Simulation summary

Crystal & Symmetry & Case & Theory & Remark & Substitutional energy [eV] \\
\hline
CoCuSn4 & P4/mmm & Mn substituting for Cu, 1 in 4 & DFT-r2SCAN & doubtful & -0.09 \\
LaF$_{3}$ & No. 165 & O on the F site (next to 6 F and 3 La), 1 out of 54 & BEEF-vdW & doubtful: it includes the strain energy of another functional's geometry & 3.88 \\
ordered CdSe$_{0.6}$Te$_{0.4}$ & No. 8 & S on the Te site (site 1 of 2), 1 out of 6 & DFT (LDA) & doubtful: it includes the strain energy of another functional's geometry & -0.70 \\
Zr$_{4}$PtGa$_{3}$ & No. 25 & Pd on the Pt site, 1 out of 4 & BEEF-vdW & - & 0.92 \\
Ru$_{2}$ZnAl$_{3}$ & No. 123 & Mg on the Zn site, 1 out of 4 & DFT-r2SCAN & - & 0.39 \\
PbZrO$_{3}$ & No. 74 & Sc on the Zr site, 1 out of 6 & GAM & doubtful: it includes the strain energy of another functional's geometry & 1.91 \\
CaCr2HfO6 & R3 & Sn substituting for Cr (site 1 of 2), 1 in 8 & DFT-HSE06 & doubtful: it includes the strain energy of another functional's geometry & 4.08 \\
Hg$_{3}$Zn$_{3}$SeTe$_{5}$ & No. 6 & Au on the Hg site (site 3 of 3), 1 out of 6 & N12 & doubtful: it includes the strain energy of another functional's geometry & 0.65 \\
Cs$_{2}$NaLi$_{3}$As$_{2}$ & No. 6 & Hg on the Na site, 1 out of 4 & r2SCAN+D3(BJ) & doubtful: it includes the strain energy of another functional's geometry & 0.80 \\
CoCrO$_{4}$ & No. 15 & Nb on the Cr site, 1 out of 6 & DFT-PBEsol & doubtful: the cell isn't fully relaxed & -1.80 \\
SiGe & Cmc21 & Sb substituting for Ge (next to 3 Ge and 1 Si), 1 in 18 & DFT-PBEsol & - & 0.66 \\
ScSbSe2Te & P1 & Mg substituting for Sb (next to 6 Se), 1 in 6 & rVV10 & - & -1.61 \\